Calculated properties

formula; symmetry; system; theory; result
CaHNaO4Si; P21, no. 4; -; HSE06@PBE; "calculated maximum gap around the Fermi energy 6.366 eV; calculated energy of the lowest unoccupied state relative to the highest occupied state 6.366 eV"
lithium hexafluoroferrate(III); P-31m, no. 162; neutral vacancy on the Li sublattice (site 1 of 2), supercell of 30 atoms; LDA; "average outward relaxation of the first-neighbor shell around the defect 0.144 angstrom; largest host-atom relaxation distance 0.162 angstrom"